| Formula | Case | Method | Remark | Result |
|---|---|---|---|---|
| isolated neutral N–Y atom pair | lowest state found, referenced to the free atoms | scalar-relativistic CCSD(T) | not checked against measurements | interatomic potential energy U(r) at r = 0.45 Å 793.9 eV; interatomic potential energy U(r) at r = 0.5 Å 590.8 eV; interatomic potential energy U(r) at r = 0.6 Å 344.6 eV; interatomic potential energy U(r) at r = 0.7 Å 204.0 eV; interatomic potential energy U(r) at r = 0.8 Å 118.9 eV; interatomic potential energy U(r) at r = 0.9 Å 68.27 eV |
| amorphous In-Ga-Zn-O (In:Ga:Zn = 1:1:4) | O atom (bonded to 2 In and 1 Zn; 3.05 Å from the defect) at an O vacancy holding two H (charge 0; as two H on metals; the missing O was bonded to 1 In and 3 Zn; nearest metals Zn at 1.9 Å, Zn at 2.1 Å, Zn at 2.3 Å, In at 2.6 Å and Zn at 3.1 Å) | r²SCAN | such values missed their lab check; a learned potential made the glass | ¹⁷O quadrupole coupling C_Q (eQV_zz/h) 5.34 MHz; η (EFG) 0.80 |